Computed values

We ran DFT-r2SCAN on Cu6Ga6Sr (No. 71) and found that its unscreened free-carrier plasma energy ħω_p is 5.17 eV, its minimum principal-axis bare plasma energy ħω_p,min is 4.57 eV, its energy of the lowest plasmon mode is 13.99 eV, its plasmonic quality factor −ε_1/ε_2 at 633 nm is 0.40, its solar absorptance of an opaque sample is 31 % and its luminous transmittance of a 10 nm thick film is 16 %.
When Ga3La2SnZn4 (No. 115) is calculated with DFT-r2SCAN, the unscreened free-carrier plasma energy ħω_p is 4.02 eV, the minimum principal-axis bare plasma energy ħω_p,min is 2.92 eV, the energy of the lowest plasmon mode is 13.07 eV, the plasmonic quality factor −ε_1/ε_2 at 633 nm is 0.04, the solar absorptance of an opaque sample is 38 % and the luminous transmittance of a 10 nm thick film is 18 %.
When HfN6Nb3Sc2 (No. 12) is calculated with DFT-r2SCAN, the unscreened free-carrier plasma energy ħω_p is 5.01 eV, the minimum principal-axis bare plasma energy ħω_p,min is 3.31 eV, the energy of the lowest plasmon mode is 15.40 eV, the plasmonic quality factor −ε_1/ε_2 at 633 nm is 0.53, the solar absorptance of an opaque sample is 33 % and the luminous transmittance of a 10 nm thick film is 29 %.
We ran DFT-r2SCAN on Ag3Ca2Ga4Zn (No. 115) and found that its unscreened free-carrier plasma energy ħω_p is 6.23 eV, its minimum principal-axis bare plasma energy ħω_p,min is 5.52 eV, its energy of the lowest plasmon mode is 11.55 eV, its plasmonic quality factor −ε_1/ε_2 at 633 nm is 1.1, its solar absorptance of an opaque sample is 26 % and its luminous transmittance of a 10 nm thick film is 36 %.
We ran DFT-r2SCAN on AgAuCuMg (No. 216) and found that its unscreened free-carrier plasma energy ħω_p is 8.58 eV, its plasmonic quality factor −ε_1/ε_2 at 633 nm is 7.2, its solar absorptance of an opaque sample is 15 %, its luminous transmittance of a 10 nm thick film is 57 % and its mean imaginary dielectric constant ε₂ due to interband transitions at wavelengths of 800 to 2500 nm is 25.
We ran r2SCAN+rVV10 on AgBaSe2 (No. 123) and found that its unscreened free-carrier plasma energy ħω_p is 3.98 eV, its minimum principal-axis bare plasma energy ħω_p,min is 0.44 eV, its energy of the lowest plasmon mode is 2.39 eV, its interband absorption onset energy is 0.43 eV, its width of the transparency window above the plasmon is 0.00 eV and its plasmonic quality factor −ε_1/ε_2 at 633 nm is 0.64.
We ran DFT-r2SCAN on Ni2SbY5 (No. 140) and found that its unscreened free-carrier plasma energy ħω_p is 2.00 eV, its energy of the lowest plasmon mode is 13.37 eV, its plasmonic quality factor −ε_1/ε_2 at 633 nm is 0.14, its solar absorptance of an opaque sample is 45 %, its luminous transmittance of a 10 nm thick film is 33 % and its spectral width of the hyperbolic regime is 0.00 eV.
We ran DFT-r2SCAN on Ga3SrY (No. 63) and found that its unscreened free-carrier plasma energy ħω_p is 2.40 eV, its minimum principal-axis bare plasma energy ħω_p,min is 1.79 eV, its energy of the lowest plasmon mode is 12.62 eV, its plasmonic quality factor −ε_1/ε_2 at 633 nm is 0.00, its solar absorptance of an opaque sample is 52 % and its luminous transmittance of a 10 nm thick film is 35 %.